Computed values

Within LAK, SrCaScIrO₆ [F4̄3m, No. 216] is found to have a net spin moment of 0.2 μ_B/atom.
Within vdW-DF, lithium hexachloroniobate [R3̄, No. 148] (-2.4% uniaxial deformation along [0001], cell otherwise fixed) is found to have an electron effective mass of 1.78 m0.
Ru₃HgC [Pm3̄m, No. 221] ([110] axis strained uniaxially by -3%) was studied in rev-vdW-DF2 (remark: doubtful), where its net spin moment equals 0.0 μ_B/atom.
Within PBE, TiNbCo4 [F-43m] is found to have a net spin moment of 0.2 μ_B/atom.